When Te on Si's site next to Zn on Si's site in diamond cubic Si (Fd-3m) (in its lowest form at each charge) is calculated with HSE06 (remark: a charge isn't stable at this strain), the E_f(ε) − E_f(0) for charge state q = +1 with EF at the VBM, biaxial strain ε = -2% in the (001) plane, most favorable orientation is 236 meV, the E_f(ε) − E_f(0) for charge state q = +1 with EF at the VBM, biaxial strain ε = +2% in the (001) plane, most favorable orientation is -141 meV and the change in defect formation energy at -1% strain under uniaxial stress along [110] for charge state +1, most favorable orientation, Fermi level at the VBM is 75 meV.
When the complex formed by Mg at the Sc position and N at the O position in cubic Sc2O3 (in its lowest form at each charge) is calculated with HSE06 (remark: the supercell may bias an open shell's anisotropy; it may have changed its form; not checked against measurements), the E_f(ε) − E_f(0) for charge state q = +1 with EF at the VBM, biaxial strain ε = -2% in the (001) plane, most favorable orientation is -137 meV.